Computed values

GaSiO3 (P-31m, #162), under +0.75% shear between [0001] and [11-20] / PBEsol / static permittivity 8
LiAl2NbO6 (R3, #146) / PBEsol / static permittivity 15
Li2CaMgBr4Cl2 (P1, #1) / r2SCAN / static permittivity 9
Tl2ZrF6 (P-3m1, #164) / r2SCAN / static permittivity 28
Rb2HfBr4I2 (C2/m, #12), uniaxially strained by -2.4% along [010] / PBEsol / static permittivity 8
AlWN3 (P2_1/m, #11) / PBEsol / static permittivity 14
LiCd2InS4 (I-42m) / PBEsol / static permittivity 9
Rb2KTeH (P4/mmm, #123) / SG4 / static permittivity 13